Simulation summary

orthorhombic intermetallic Ti3PdPt2 [Cmmm] by r2SCAN → maximum spin moment within an atomic sphere 0.62 Bohr magnetons
monoclinic Bi3OsO7 (bismuth osmium oxide) [P21] by r2SCAN → maximum spin moment within an atomic sphere 1.15 Bohr magnetons, stabilization energy of the best altermagnetic state over the best competing magnetic state -15 meV per magnetic atom
rhombohedral Gd2SBr2 [R-3m] by r2SCAN+rVV10 → maximum spin moment within an atomic sphere 7.04 Bohr magnetons
hexagonal intermetallic LaMn6Ga2Sn4 [P6/mmm] by r2SCAN → maximum spin moment within an atomic sphere 3.75 Bohr magnetons
CaAgZnF6 [P42nm] by r2SCAN → maximum spin moment within an atomic sphere 0.58 Bohr magnetons, stabilization energy of the best altermagnetic state over the best competing magnetic state -7.1 meV per magnetic atom
tetragonal intermetallic VFeRh2 [I4/mmm] by r2SCAN → maximum spin moment within an atomic sphere 3.19 Bohr magnetons
rhombohedral LuCoO2 (lutetium cobalt oxide) [R-3m] by r2SCAN+U → maximum spin moment within an atomic sphere 1.84 Bohr magnetons
orthorhombic intermetallic Sc11Co4Ga9 [Cmmm] by r2SCAN → maximum spin moment within an atomic sphere 0.79 Bohr magnetons, stabilization energy of the best altermagnetic state over the best competing magnetic state -3.1 meV per magnetic atom